Simulation summary

When B at the Σ11 (113)[1-10] symmetric tilt grain boundary in bcc W (one solute atom per 1.00 nm²) is calculated with r²SCAN (remark: not checked against measurements), the free-surface segregation energy from an interstitial site in bulk W (negative if bound), solute left where the cleavage finds it is -3.82 eV.